First-principles data

HSE06 run on 2H-aluminum nitride, aluminum-site iridium, charge -1, spin 3/2, about C3v symmetry, nucleus: N with 3 Al at 1.84 to 1.85 Å and 1 Ir at 2.14 Å, 2.14 Å from the atom with the most spin, mean of 3 alike finished: isotropic part of the nitrogen-14 hyperfine tensor = 5.77 MHz, nitrogen-14 anisotropic hyperfine parameter (A∥ − a)/2 = 1.27 MHz, ¹⁴N nuclear quadrupole coupling constant = 1.56 MHz, ηQ = 0.16, Voronoi spin population of the atom = 0.169 electrons, integrated s spin density inside the atomic PAW sphere = 0.007 electrons